DFT results

When electron transport in calcium hydrogen difluoride (Ca(HF<sub>2</sub>)<sub>2</sub>) (Fddd) is calculated with HSE06 + spin-orbit coupling, the maximum power factor per unit relaxation time (PF/τ) at 300 K is 3.2 ×10¹⁰ W/(m K² s), the maximum power factor per unit relaxation time (PF/τ) at 600 K is 8.9 ×10¹⁰ W/(m K² s) and the maximum power factor per unit relaxation time (PF/τ) at 900 K is 16 ×10¹⁰ W/(m K² s).